DFT results

InSbF6 (R-3, #148)
functional: r2SCAN+rVV10
net spin moment: 0.00 μB per atom

K3NaO2 (P-4m2, #115)
functional: hybrid DFT (HSE06)
calculated direct band gap: 3.14 eV